Simulation summary

- Al2B5N7 (space group C2): DFT-PBEsol static relative permittivity 8.8